Within MACE-MPA-0 (machine-learned potential), rhombohedral Ba2BiSbO6 (remark: doubtful: the cell is unstable against strain in DFT) is found to have an elastic stiffness coefficient c44 of 49.08 GPa, a Voigt-Reuss-Hill Poisson ratio ν_VRH of 0.338, an isotropic aggregate V_P of 5.012 km/s, a transverse wave speed c_T in a polycrystalline solid of 2.481 km/s and an elastic Debye temperature θ_D of 326.9 K.